Calculated properties

In the lab, MgF2 (P42/mnm) shows a bulk modulus of 99.1 GPa.
Q: What does PET-OMAD-S (machine-learned potential) give for fluorite-type MgF2 (Fm-3m)?
A: The bulk modulus K is 112 GPa.

Task: estimate the DFT-r2SCAN result for BaScGeF (P4/nmm).
Answer: bulk modulus K 43 GPa

Q: What does DFT-PBEsol give for RbAuTeSe<sub>2</sub> (C2/c)?
A: The bulk modulus K is 20 GPa.

Task: estimate the DFT-r2SCAN result for CsRbMg<sub>2</sub>Bi<sub>2</sub> (P4mm).
Answer: bulk modulus K 18 GPa